Simulation summary

* rhombohedral Al₃Ni₄Ta (space group No. 166): DFT (r2SCAN) spin polarization of the current (negative for minority spin) 0.00 %, lowest plasma frequency ω_p along any direction 3.53 eV, maximum directional plasma frequency ω_p,max 3.62 eV, ρλ product 14.5 10⁻¹⁶ Ω m², product of bulk resistivity and mean free path along the most favourable axis 14.1 10⁻¹⁶ Ω m², ρλ figure of merit along the least favorable axis 14.7 10⁻¹⁶ Ω m²
* tetragonal Cd₃Sr₄Tl (space group No. 139): DFT (r2SCAN) spin polarization of the current (negative for minority spin) 0.00 %, lowest plasma frequency ω_p along any direction 3.94 eV, maximum directional plasma frequency ω_p,max 3.97 eV, ρλ product 20.0 10⁻¹⁶ Ω m², product of bulk resistivity and mean free path along the most favourable axis 19.3 10⁻¹⁶ Ω m², ρλ figure of merit along the least favorable axis 21.7 10⁻¹⁶ Ω m²
* triclinic Li₄O₁₂Ta₃Te (space group No. 1): DFT (r2SCAN) spin polarization of the current (negative for minority spin) 0.00 %, lowest plasma frequency ω_p along any direction 1.73 eV, maximum directional plasma frequency ω_p,max 1.89 eV, ρλ product 49.0 10⁻¹⁶ Ω m², product of bulk resistivity and mean free path along the most favourable axis 44.0 10⁻¹⁶ Ω m², ρλ figure of merit along the least favorable axis 52.4 10⁻¹⁶ Ω m²
* hexagonal Co₂SbTe₂ (space group No. 194): r2SCAN+rVV10 spin polarization of the current (negative for minority spin) 0.00 %, root-mean-square Fermi speed ⟨v_F²⟩^(1/2) 4.93 10⁵ m/s, lowest plasma frequency ω_p along any direction 2.35 eV, ρλ product 15.9 10⁻¹⁶ Ω m², product of bulk resistivity and mean free path along the most favourable axis 12.1 10⁻¹⁶ Ω m², ρλ figure of merit along the least favorable axis 42.6 10⁻¹⁶ Ω m²
* orthorhombic AgY₃ (space group No. 62): DFT (r2SCAN) spin polarization of the current (negative for minority spin) 0.00 %, lowest plasma frequency ω_p along any direction 1.20 eV, maximum directional plasma frequency ω_p,max 1.26 eV, ρλ product 61.1 10⁻¹⁶ Ω m², product of bulk resistivity and mean free path along the most favourable axis 56.7 10⁻¹⁶ Ω m², ρλ figure of merit along the least favorable axis 64.6 10⁻¹⁶ Ω m²
* tetragonal TiAl₃ (titanium trialuminide) (space group No. 139): DFT (r2SCAN) spin polarization of the current (negative for minority spin) 0.00 %, lowest plasma frequency ω_p along any direction 2.26 eV, maximum directional plasma frequency ω_p,max 3.77 eV, ρλ product 21.4 10⁻¹⁶ Ω m², product of bulk resistivity and mean free path along the most favourable axis 17.0 10⁻¹⁶ Ω m², ρλ figure of merit along the least favorable axis 44.2 10⁻¹⁶ Ω m²
* Cs2Sb3Te6 (space group C2/m): r2SCAN+rVV10 spin polarization of the current (negative for minority spin) 0.00 %, root-mean-square Fermi speed ⟨v_F²⟩^(1/2) 3.49 10⁵ m/s, lowest plasma frequency ω_p along any direction 0.43 eV, ρλ product 52.0 10⁻¹⁶ Ω m², product of bulk resistivity and mean free path along the most favourable axis 35.1 10⁻¹⁶ Ω m², ρλ figure of merit along the least favorable axis 909.1 10⁻¹⁶ Ω m²
* rhombohedral Pd₃S₂ (space group No. 155): DFT (r2SCAN) spin polarization of the current (negative for minority spin) 0.00 %
* Ag3Al (space group R3): DFT (r2SCAN) spin polarization of the current (negative for minority spin) 0.00 %, lowest plasma frequency ω_p along any direction 3.52 eV, maximum directional plasma frequency ω_p,max 3.53 eV, ρλ product 29.1 10⁻¹⁶ Ω m², product of bulk resistivity and mean free path along the most favourable axis 29.1 10⁻¹⁶ Ω m², ρλ figure of merit along the least favorable axis 29.2 10⁻¹⁶ Ω m²
* Y4GaN3 (space group P63/mmc): DFT (r2SCAN) spin polarization of the current (negative for minority spin) 0.00 %, lowest plasma frequency ω_p along any direction 0.97 eV, maximum directional plasma frequency ω_p,max 4.20 eV, ρλ product 24.5 10⁻¹⁶ Ω m², product of bulk resistivity and mean free path along the most favourable axis 16.8 10⁻¹⁶ Ω m², ρλ figure of merit along the least favorable axis 293.2 10⁻¹⁶ Ω m²
* hexagonal NScZr (space group No. 187): DFT (r2SCAN) spin polarization of the current (negative for minority spin) 0.00 %, lowest plasma frequency ω_p along any direction 1.36 eV, maximum directional plasma frequency ω_p,max 2.48 eV, ρλ product 35.3 10⁻¹⁶ Ω m², product of bulk resistivity and mean free path along the most favourable axis 29.6 10⁻¹⁶ Ω m², ρλ figure of merit along the least favorable axis 57.7 10⁻¹⁶ Ω m²
* tetragonal Nb₂O₆RbSr (space group No. 123): DFT (r2SCAN) spin polarization of the current (negative for minority spin) 0.00 %, lowest plasma frequency ω_p along any direction 3.77 eV, maximum directional plasma frequency ω_p,max 3.87 eV, ρλ product 21.1 10⁻¹⁶ Ω m², product of bulk resistivity and mean free path along the most favourable axis 20.4 10⁻¹⁶ Ω m², ρλ figure of merit along the least favorable axis 21.5 10⁻¹⁶ Ω m²